{"compound": "copper beryllium selenide (Cu4BeSe4)", "space_group": "P-42m", "method": "DFT-r2SCAN", "density [g/cm³]": 5.97, "energy above competing phases [meV/atom]": 110, "cohesive energy [eV/atom]": 3.52, "states at Fermi level [per eV per atom]": 0.52}
{"compound": "lead bismuth sulfide (PbBi2S4)", "space_group": "R-3m", "method": "DFT-r2SCAN", "density [g/cm³]": 6.60, "energy above competing phases [meV/atom]": 21, "cohesive energy [eV/atom]": 3.22, "measured": "PbBi2S4 (galenobismutite, Pnma): density = 7.19 g/cm³ (X-ray density, X-ray cell)"}
{"compound": "inverse Heusler CoFe2Ti", "method": "DFT-PBE", "density [g/cm³]": 7.43, "energy above competing phases [meV/atom]": 15, "cohesive energy [eV/atom]": 5.27, "states at Fermi level [per eV per atom]": 0.52}
{"compound": "CaZr(BO3)2", "space_group": "R-3", "method": "DFT-r2SCAN", "density [g/cm³]": 3.64, "energy above competing phases [meV/atom]": 9, "cohesive energy [eV/atom]": 6.89}
{"compound": "calcium bismuth bromide (Ca4BiBr5)", "space_group": "C2/m", "method": "r2SCAN+rVV10", "density [g/cm³]": 3.87, "energy above competing phases [meV/atom]": 29}
{"compound": "Mn2Fe6C", "space_group": "Fm-3m", "method": "DFT-r2SCAN", "density [g/cm³]": 7.69, "energy above competing phases [meV/atom]": 191, "cohesive energy [eV/atom]": 4.51, "states at Fermi level [per eV per atom]": 0.51}
{"compound": "molybdenum ditelluride", "space_group": "R-3m", "method": "r2SCAN+rVV10", "density [g/cm³]": 7.48, "energy above competing phases [meV/atom]": 6, "cohesive energy [eV/atom]": 3.97, "measured": "MoTe2 (P63/mmc): cohesive energy = 4.05 eV per atom (heats of formation); MoTe2 (hexagonal, P63/mmc): density = 7.7 g/cm³ (298 K)"}
{"compound": "SrEuRu4As4", "space_group": "P4/mmm", "method": "DFT-r2SCAN", "density [g/cm³]": 8.09, "energy above competing phases [meV/atom]": 1, "cohesive energy [eV/atom]": 4.84, "states at Fermi level [per eV per atom]": 0.37}
{"compound": "betaII-lithium manganese silicate", "method": "DFT-PBE", "density [g/cm³]": 3.10, "energy above competing phases [meV/atom]": 2, "cohesive energy [eV/atom]": 5.27}
{"compound": "manganese vanadium fluoride (Mn2VF6)", "space_group": "P42/mnm", "method": "DFT-PBE", "density [g/cm³]": 3.83, "energy above competing phases [meV/atom]": 73, "cohesive energy [eV/atom]": 4.61}
{"compound": "lithium actinium iron oxide (LiAc2FeO6)", "space_group": "Fm-3m", "method": "r2SCAN+U", "density [g/cm³]": 8.58, "energy above competing phases [meV/atom]": -65}
{"compound": "kieserite-type MgSeO4·H2O", "method": "DFT-r2SCAN", "density [g/cm³]": 3.18, "energy above competing phases [meV/atom]": -31, "cohesive energy [eV/atom]": 3.99}
{"compound": "Tl2Pb6Te7", "space_group": "Fm-3m", "method": "r2SCAN+rVV10", "density [g/cm³]": 8.07, "energy above competing phases [meV/atom]": 166, "cohesive energy [eV/atom]": 3.02, "states at Fermi level [per eV per atom]": 0.34}
{"compound": "vacancy-ordered double perovskite cesium hexachloromolybdate(IV)", "method": "DFT-PBE", "density [g/cm³]": 3.21, "energy above competing phases [meV/atom]": -53, "cohesive energy [eV/atom]": 3.32, "states at Fermi level [per eV per atom]": 1.20}
{"compound": "indium oxyiodide", "space_group": "Pmmn", "method": "r2SCAN+rVV10", "density [g/cm³]": 5.91, "energy above competing phases [meV/atom]": 35, "cohesive energy [eV/atom]": 3.61}
{"compound": "Cr2Pr2Si4C", "space_group": "Cmmm", "method": "DFT-PBE", "density [g/cm³]": 5.72, "energy above competing phases [meV/atom]": 18, "states at Fermi level [per eV per atom]": 0.47}
{"compound": "weberite FeNiNa2F7", "method": "r2SCAN+U", "density [g/cm³]": 3.54, "energy above competing phases [meV/atom]": 2}
{"compound": "Re3BC", "space_group": "Cmcm", "method": "DFT-r2SCAN", "density [g/cm³]": 17.36, "cohesive energy [eV/atom]": 7.16, "states at Fermi level [per eV per atom]": 0.52}
{"compound": "CsSbP2O7", "space_group": "P312", "method": "DFT-r2SCAN", "density [g/cm³]": 3.98, "energy above competing phases [meV/atom]": 110, "cohesive energy [eV/atom]": 4.83}
{"compound": "lead cyanamide", "space_group": "Pnma", "method": "r2SCAN+rVV10", "density [g/cm³]": 6.61, "energy above competing phases [meV/atom]": 53, "cohesive energy [eV/atom]": 5.07, "measured": "density = 6.6 g/cm³ (293 K)"}
{"compound": "lithium manganese chloride (Li2MnCl4)", "space_group": "Imma", "method": "r2SCAN+U+rVV10", "density [g/cm³]": 2.48, "energy above competing phases [meV/atom]": 0}
{"compound": "lithium thorium silver phosphide (LiThAgP2)", "space_group": "P3m1", "method": "r2SCAN+rVV10", "density [g/cm³]": 6.63, "energy above competing phases [meV/atom]": -4, "cohesive energy [eV/atom]": 4.67}
{"compound": "CrO3H3", "space_group": "P31m", "method": "DFT-PBE", "density [g/cm³]": 2.91, "energy above competing phases [meV/atom]": 85, "cohesive energy [eV/atom]": 4.19, "measured": "CrO3H3 (amorphous): density = 2.9 g/cm³"}
{"compound": "Ta-Re compound Ta3Re", "space_group": "Pm-3n", "method": "DFT-r2SCAN", "density [g/cm³]": 17.56, "energy above competing phases [meV/atom]": 77, "cohesive energy [eV/atom]": 8.08, "states at Fermi level [per eV per atom]": 0.75}
{"compound": "thallium bismuth telluride (Tl2BiTe)", "space_group": "I4/mcm", "method": "DFT-r2SCAN", "density [g/cm³]": 9.45, "cohesive energy [eV/atom]": 2.35, "states at Fermi level [per eV per atom]": 0.154}
{"compound": "Li2EuN2", "space_group": "P-3m1", "method": "DFT-r2SCAN", "density [g/cm³]": 5.46, "energy above competing phases [meV/atom]": 59, "cohesive energy [eV/atom]": 3.61, "states at Fermi level [per eV per atom]": 0.23}
{"compound": "Yb2Pt3", "space_group": "Cmce", "method": "DFT-r2SCAN", "density [g/cm³]": 15.09, "energy above competing phases [meV/atom]": 34, "cohesive energy [eV/atom]": 5.34, "states at Fermi level [per eV per atom]": 1.79}
{"compound": "Mg2BN2Cl", "space_group": "C2/m", "method": "DFT-r2SCAN", "density [g/cm³]": 2.08, "energy above competing phases [meV/atom]": 71, "cohesive energy [eV/atom]": 4.73, "measured": "Mg2BN2Cl (orthorhombic): density = 2.385 g/cm³ (powder, X-ray density)"}
{"compound": "Zn2GeS4", "space_group": "I-42m", "method": "DFT-PBE", "density [g/cm³]": 3.58, "energy above competing phases [meV/atom]": 16, "cohesive energy [eV/atom]": 3.20}
{"compound": "cesium platinum chromium sulfide (Cs2PtCr2S4)", "space_group": "Fmmm", "method": "DFT-PBE", "density [g/cm³]": 4.56, "energy above competing phases [meV/atom]": 40, "cohesive energy [eV/atom]": 3.85}
{"compound": "rhenium iron silicide (Re2FeSi)", "space_group": "Fm-3m", "method": "DFT-r2SCAN", "density [g/cm³]": 14.56, "cohesive energy [eV/atom]": 6.20, "states at Fermi level [per eV per atom]": 0.585}
{"compound": "La-Co-Al compound La2CoAl6", "space_group": "Fm-3m", "method": "DFT-PBE", "density [g/cm³]": 4.61, "energy above competing phases [meV/atom]": 53, "cohesive energy [eV/atom]": 4.24, "states at Fermi level [per eV per atom]": 0.43}